First-principles data

We ran PET-OMat-S (machine-learned potential) on FeCo$_{4}$Pd$_{5}$ (space group Pmmm, #47) and found that its elastic-constant Debye temperature T$_{D}$ is 380.5 K.
When In replacing Sn in VSnS$_{2}$Se$_{2}$ (space group P$\bar{3}$m1, #164) (1 out of 4) is calculated with rev-vdW-DF2, the substitution energy E$_{sub}$ is 0.3 eV.
When ZrVAg2Ga4 (space group P4mm) is calculated with BEEF-vdW, the DOS within ~0.4 eV of E$_{F}$ is 0.657 states/eV per atom, the DOS spin polarization near E$_{F}$ is 9.16 % and the largest on-site spin moment is 1.348 μB.
We ran DFT (LDA) on Au replacing Pd in Cs$_{2}$PdTe$_{2}$ (space group Pbam, #55) (1 out of 8) (remark: doubtful: it includes the strain energy of another functional's geometry) and found that its substitution energy E$_{sub}$ is 0.8 eV.
We ran DFT-PBEsol on Co3Si (space group Fm-3m) and found that its DOS within ~0.4 eV of E$_{F}$ is 1.279 states/eV per atom, its DOS spin polarization near E$_{F}$ is -65.34 % and its largest on-site spin moment is 1.435 μB.
We ran DFT-r2SCAN on TiIrCo$_{4}$ (space group F$\bar{4}$3m, #216) (remark: doubtful) and found that its DOS within ~0.4 eV of E$_{F}$ is 0.993 states/eV per atom, its DOS spin polarization near E$_{F}$ is -50.00 % and its largest on-site spin moment is 1.824 μB.
We ran PET-OMat-S (machine-learned potential) on Sn replacing Cu (site 2 of 2) in famatinite Cu$_{3}$SbS$_{4}$ (1 out of 12) and found that its substitution energy E$_{sub}$ is 0.8 eV.
We ran DFT-PBEsol on the (010) surface plane of orthorhombic gersdorffite (nickel arsenide sulfide) (16.8-Å-thick slab) and found that its theoretical energy band gap is 0.0 eV.